Calculated properties

Compound & System & Method & Remark & Stable charge across the gap of amorphous In2O3 [e] \\
\hline
V_O–F complex near the a-HfO$_{2}$/a-In$_{2}$O$_{3}$ interface & 2.0 Å from interface 1 on the amorphous HfO$_{2}$ side & HISS & one site in one model; shallow levels aren't counted & 1 \\